[r2SCAN+D3(BJ)] Zr₃S₂Se₂Te₂ (C2/m): ΔHf = -1.49 eV/atom
[DFT-PBEsol] BaAuInGe2 (I-4m2): ΔHf = -0.45 eV/atom
[DFT-HSE06] Ga₃In₂As₃Sb₂ (R3m): ΔHf = -0.29 eV/atom
[DFT-HSE06] Ti₅WC₆ (P6̄m2): ΔHf = -0.24 eV/atom
[DFT-PBEsol] Mo3Rh5 (Amm2): ΔHf = -0.24 eV/atom
[PET-OMat-S (machine-learned potential)] Bi₂Zr₃ (R3̄m): ΔHf = -0.26 eV/atom
[r2SCAN+rVV10] Nb2TiSnS8 (P-1) (remark: doubtful: it includes the strain energy of another functional's geometry): ΔHf = -1.08 eV/atom
[DFT-PBEsol] Hf3NbC4 (Pm-3m): ΔHf = -0.93 eV/atom
[DFT (LDA)] AlAg₆Cd (P6̄m2) (remark: doubtful: it includes the strain energy of another functional's geometry): ΔHf = -0.06 eV/atom
[WC] MoNb₄N₅ (Amm2) (remark: doubtful: it includes the strain energy of another functional's geometry): ΔHf = -1.19 eV/atom
[optB88-vdW] Bi₃Sn₂Zn₂As (C2) (remark: doubtful: it includes the strain energy of another functional's geometry): ΔHf = 0.03 eV/atom
[vdW-DF2] KSrP (F-43m): ΔHf = -0.85 eV/atom
[MACE-MPA-0 (machine-learned potential)] orthorhombic MgSiO₃ perovskite: ΔHf = -2.74 eV/atom [expt.: formation enthalpy -1445.1 kJ/mol, or -2.9955 eV/atom (perovskite (orthorhombic), 298 K)]
[DFT-r2SCAN] SnPt₂Sc (P6₃/mmc): ΔHf = -1.02 eV/atom
[DFT-r2SCAN] AlPdRh₂ (P4/mmm): ΔHf = -0.48 eV/atom
[SCAN] SnGe4 (C2/m) (remark: doubtful: it includes the strain energy of another functional's geometry): ΔHf = 0.04 eV/atom